Calculations on a neutral Fe-on-Pt antisite (next to 8 Fe and 4 Pt) in Fe5Pt3 in Cmmm (32-atom cell, Pt-rich) with r2SCAN meta-GGA yield a defect formation energy of 1.2 eV.

With r2SCAN meta-GGA, we obtain for a neutral Sn monovacancy in a sheet of TiSnS$_3$Se (relative to the pure elements, supercell of 36 atoms) a defect formation energy of 2.8 eV.

With OFR2, we obtain for a neutral Sb monovacancy in Ni$_9$Si$_2$Sb in P4/mmm (relative to the pure elements, supercell of 48 atoms) (remark: doubtful: it includes the strain energy of another functional's geometry) a defect formation energy of 2.0 eV.

Calculations on a neutral lattice vacancy (site 1 of 4) in I in C2 (relative to the pure elements, supercell of 24 atoms) with r2SCAN meta-GGA (remark: doubtful: it includes the strain energy of another functional's geometry) yield a defect formation energy of 1.2 eV.

Calculations on a neutral Ca monovacancy (site 2 of 2) in Ca$_3$Pd$_4$Al$_4$ in I-42m (relative to the pure elements, supercell of 33 atoms) with DFT (PBEsol) yield a defect formation energy of 2.7 eV.

Calculations on a neutral Ga-on-Cu antisite in BaCu2GaSe4 in I-42m (32-atom cell, from the pure elements) with WC (remark: doubtful: it includes the strain energy of another functional's geometry) yield a defect formation energy of -1.1 eV.

With r2SCAN meta-GGA, we obtain for a neutral Te monovacancy (site 4 of 5) in Cd$_7$S$_2$Te$_5$ in R3m (relative to the pure elements, supercell of 42 atoms) a defect formation energy of 2.7 eV.

Calculations on a neutral Ca monovacancy (3-fold site) in Ca$_5$Bi$_3$ in P6$_3$/mcm (Ca-rich limit, 32-atom supercell) with DFT-LDA (remark: doubtful: it includes the strain energy of another functional's geometry) yield a defect formation energy of 1.7 eV.

Calculations on a neutral H interstitial in CaBi$_2$O$_6$ in P4$_2$/mnm (relative to the pure elements, supercell of 36 atoms) with r²SCAN+rVV10 (remark: doubtful: it includes the strain energy of another functional's geometry) yield a defect formation energy of -1.6 eV.

With r2SCAN meta-GGA, we obtain for a neutral Te-on-Se antisite (site 6 of 6) in ordered HfSe$_{1.5}$Te$_{0.5}$ in P3m1 (relative to the pure elements, supercell of 36 atoms) (remark: doubtful: it includes the strain energy of another functional's geometry) a defect formation energy of 1.0 eV.

With r²SCAN+SOC, we obtain for a neutral Ge monovacancy (5-fold site) in LaIr$_2$Ge$_2$ in P4/nmm (relative to the pure elements, supercell of 30 atoms) a defect formation energy of 3.6 eV.

Calculations on a neutral Ru-on-Y antisite (14-fold site) in Y$_4$RuPt$_3$ in P4/mmm (relative to the pure elements, supercell of 32 atoms) with SevenNet-l3i5 (machine-learned potential) yield a defect formation energy of 2.8 eV.

With r2SCAN meta-GGA, we obtain for a neutral Y interstitial in YGa3 in Pm-3m (32-atom cell, Y-rich) (remark: doubtful) a defect formation energy of -0.3 eV.

Calculations on the neutral Ga self-interstitial in YPdGa$_2$Al$_4$ in P4/mmm (relative to the pure elements, supercell of 32 atoms) with MACE-MPA-0 (machine-learned potential) yield a defect formation energy of 1.3 eV.

Calculations on a neutral Gd vacancy in GdBiO3 in Cm (30-atom cell, from the pure elements) with DFT (PBEsol) yield a defect formation energy of 10.9 eV.

With r²SCAN+SOC, we obtain for a neutral Au-on-Pd antisite in PdAu$_2$Ag$_5$ in Pbam (relative to the pure elements, supercell of 32 atoms) (remark: doubtful: it includes the strain energy of another functional's geometry) a defect formation energy of 0.2 eV.